Li$_{4}$RhOsO$_{6}$ [C2, no. 5] was studied in r2SCAN, where its volume equals 9 Å³ per atom.
Within r2SCAN, La$_{2}$IrPdAu [P4/nmm, no. 129] is found to have an interband ε2 (3 eV) of 15 and an interband ε2 (5 eV) of 7.2.
Within r2SCAN, Sr$_{3}$InSn$_{3}$ [C2/m, no. 12] is found to have a field gradient Vzz (In) of 2.10 ×10²¹ V/m², a field gradient's asymmetry (In) of 0.88, a quadrupole coupling size (In) of 39.2 MHz and a highest NQR line (In) of 6.10 MHz.
Within r2SCAN, TiNbPd2 [P4/mmm] is found to have a colour CIELAB (L*) of 80, a colour CIELAB (a*) of 5, a colour CIELAB (b*) of 8 and a colour CIELAB (C*) of 9.
C22H22N2O6 [P-1] was studied in HSE06, where its calculated least direct gap equals 4.95 eV and its calculated band gap with spin-orbit coupling equals 4.79 eV.
rock salt BaS was studied in r2SCAN+rVV10, where its gap slope with pressure equals -31.5 meV/GPa, its calculated gap slope with log volume equals 1.47 eV, its calculated least direct gap slope with log volume equals 2.12 eV and its hydrostatic bulk modulus equals 46.6 GPa. In the lab, it shows a bulk modulus of 55.6 GPa.
Bi2ScInO6 [R3] was studied in r2SCAN, where its calculated band gap equals 3.4 eV.
Within HSE06, Cm$_{2}$PoO$_{2}$ [I4/mmm, no. 139] is found to have a calculated band gap of 1.4 eV.
Within r2SCAN+rVV10, C$_{28}$H$_{22}$Cl$_{4}$N$_{2}$Pt [P$\bar{1}$, no. 2] is found to have a distance to the next valence band of 0.03 eV.
Within r2SCAN, ScTaN$_{2}$ [P6$_{3}$/mmc, no. 194] is found to have a quadrupole coupling size (Ta) of 294 MHz, a highest NQR line (Ta) of 63.1 MHz, a field gradient Vzz (N) of -0.84 ×10²¹ V/m², a field gradient's asymmetry (N) of 0.00, a quadrupole coupling size (N) of 0.416 MHz and a highest NQR line (N) of 0.312 MHz.
Y$_{2}$CoIrAl$_{4}$ [Amm2, no. 38] was studied in r2SCAN, where its volume equals 18 Å³ per atom.
Sc$_{3}$TaCo$_{4}$ [Pmmm, no. 47] was studied in r2SCAN, where its states at the Fermi level equals 0.32 per eV per atom.
Within r2SCAN, CaPtGe [Imm2, no. 44] is found to have an absorption of a small sphere in water (400 to 700 nm) of 22 μm²/μm³ and an absorption of a small sphere in water (700 to 1350 nm) of 4.5 μm²/μm³.
C$_{32}$H$_{26}$N$_{2}$O$_{4}$ [P$\bar{1}$, no. 2] was studied in r2SCAN with spin–orbit coupling, where its valence spin splitting equals 0.00 meV, its valence spin splitting coefficient α equals 0.00 eV Å, its conduction spin splitting equals 0.00 meV and its conduction spin splitting coefficient α equals 0.00 eV Å.
Within r2SCAN, Ni$_{3}$CuZn$_{2}$ [P4/mmm, no. 123] is found to have a quadrupole coupling size (Zn) of 0.643 MHz and a highest NQR line (Zn) of 0.193 MHz.
Within r2SCAN, TiV$_{5}$Mn$_{4}$ [P4/mmm, no. 123] is found to have a bulk modulus of 86 GPa.